Calculated properties

compound  symmetry  functional  result
Cs2AgAu  Amm2  HSE06  theoretical energy gap including spin-orbit interaction 0.00 eV
yttrium orthoscandate  P63cm  r²SCAN shifted to the HSE06 gap  zero-frequency electronic refractive index 1.92; high-frequency dielectric constant 3.70; refractive index at a wavelength of 589 nm 1.95; Δn (long-wavelength limit) 0.033; birefringence value (Δn) at λ = 589 nm 0.036; Abbe number 43
ReP2H8Br6  Fm-3m  r²SCAN+rVV10  Vzz(Br) 32.7 ×10²¹ V/m²; asymmetry parameter of the electric field gradient at Br 0.00; size of the Br NMR quadrupolar coupling CQ 244 MHz; highest nuclear quadrupole resonance frequency of bromine 122 MHz
BaCa2Si2  P21/m  r2SCAN  CIELAB lightness 74; CIELAB red-green coordinate a* -3; CIELAB b* -2; CIE 1976 a,b chroma 4
BaCaTe2  P63/mmc  r²SCAN+rVV10  average volume per atom 37.1 A^3/atom
Ba2CuF7  C2/c  r2SCAN  G 20.8 GPa; Young's modulus 54.7 GPa; Poisson's ratio (μ) 0.32; density 4.96 g/cc; bulk modulus (K) 47.8 GPa; universal anisotropy index A^U 1.4
Mg5CuAg4  P4/mmm  r2SCAN  Cu 3d PDOS per atom integrated over occupied states 9.9; barycentre of the filled part of the Cu 3d band referenced to the Fermi energy -3.06 eV; Ag 4d PDOS per atom integrated over occupied states 9.9; barycentre of the filled part of the Ag 4d band referenced to the Fermi energy -5.41 eV
RaCoO3  P63/mmc  r²SCAN+U shifted to the HSE06 gap  zero-frequency electronic refractive index 2.30; high-frequency dielectric constant 5.27; refractive index at a wavelength of 589 nm 2.43; Δn (long-wavelength limit) 0.275; birefringence value (Δn) at λ = 589 nm 0.348; Abbe number 11